- conversion of surface-bound cyclo[C(CHCH<sub>3</sub>)CCHCHCH] to cyclo[C(CHCH<sub>2</sub>)CCHCHCH] by O adatoms, with OH* as co-product, on Ru(10-15): RPBE//rev-vdW-DF2 (remark: not checked against measurements) Δ<sub>r</sub>E for separately adsorbed species -0.19 eV
- Si(100)-(2×1), with one H on each dimer atom, reaction Si-H* + MoCl5 → Si-Cl* + MoHCl4, 1.18 nm² cell: optB88-vdW//r2SCAN+rVV10 (remark: not checked against measurements) reaction energy from the separated reactants to the adsorbed products -0.65 eV, overall reaction energy, separated reactants to separated products -0.14 eV, energy of desorption of the volatile product 0.51 eV
- non-crystalline HfO<sub>2</sub> with 6.7 surface OH groups per square nanometer, reaction Hf(NMe2)4 → HfC8H24N4(H)* (in which the surface's O-H bond parts, with what it took from the surface in brackets; Hf(NMe2)4 = tetrakis(dimethylamido)hafnium) at a full inhibitor layer of methanethiol (bound by MeSH + OH* → CH3S* + H2O; 3.3 per nm²), surface cell area 1.19 nm²: rev-vdW-DF2//r2SCAN+rVV10 (remark: not checked against measurements; one patch of a glass that a learned potential made) reaction energy from the separated reactants to the adsorbed products -1.55 eV
- reaction Si(CH3)2(N(C(CH3)(NCH3))(CH3))* → Me-amd* + Si(CH3)2* on Ir(111), Me-amd: N,N'-dimethylacetamidinate: r2SCAN+rVV10//rev-vdW-DF2 (remark: not checked against measurements) Δ<sub>r</sub>E for separately adsorbed species -0.45 eV
- dehydrogenation of N<sub>2</sub>H<sub>4</sub>* to NH<sub>2</sub>NH* by adsorbed N,N'-dimethylacetamidinate to form the adsorbed amidine on Rh(111), HMe-amd: N,N'-dimethylacetamidine, Me-amd: N,N'-dimethylacetamidinate: optB88-vdW//rev-vdW-DF2 (remark: not checked against measurements) Δ<sub>r</sub>E for separately adsorbed species -0.28 eV
- SiBr_ads → Br_ads + Si_ads step on the Si-terminated NbSi<sub>2</sub>(10-12) surface: r2SCAN+rVV10//rev-vdW-DF2 (remark: not checked against measurements) Δ<sub>r</sub>E for separately adsorbed species -0.18 eV
- reaction Ti(CH3NCH2)(N(CH3)2)3* → Ti(N(CH3)2)3* + CH3NCH2* on Si-terminated TiSi(210) (axes b < c < a): RPBE//rev-vdW-DF2 (remark: this method puts whole depositions too far uphill) Δ<sub>r</sub>E for separately adsorbed species -1.12 eV
- the reaction HCN* → CH* + N* on Al/Co-terminated CoAl(110): rev-vdW-DF2 (remark: not checked against measurements) Δ<sub>r</sub>E for separately adsorbed species 0.00 eV